{"compound": "(0001) face of beta-Si3N4 bearing 6.0 NH2 and 6.0 NH species per square nanometre", "system": "surface N atom (bonded to H and Si, and to Sn of the adsorbate; accepting an H bond from N, donating an H bond to N; level with the adsorbate-free surface's top heavy atom) beside the adsorbed product of the step N-H* + Sn(NMe2)4 → N-Sn(NMe2)3* + HNMe2, adsorbed at a surface density of 0.67 × 10¹⁴ per cm²", "method": "r2SCAN+rVV10", "remark": "the product may have lower forms", "bond length N-H [Å]": 1.02, "bond length N-Si [Å]": 1.73, "bond length N-Sn (to the adsorbate) [Å]": 2.01, "hydrogen-bond length from H to its acceptor (accepted from N) [Å]": 2.29, "hydrogen-bond length from H to its acceptor (donated to N) [Å]": 2.01}